DFT results

| compound | space group | system | method | relative change in volume ΔV/V_0 under 1% tensile strain [%] | relative change in volume ΔV/V_0 under 2.5% tensile strain [%] | relative change in volume ΔV/V_0 under 3.1% tensile strain [%] | relative change in volume ΔV/V_0 under 3.8% tensile strain [%] | relative change in volume ΔV/V_0 under 4.1% tensile strain [%] |
|---|---|---|---|---|---|---|---|---|
| nickel monosilicide | Pnma, No. 62 | MnP structure with b < a < c, under uniaxial tensile stress in the [100] direction | r2SCAN meta-GGA | 0.3 | 0.7 | 0.8 | 0.9 | 0.9 |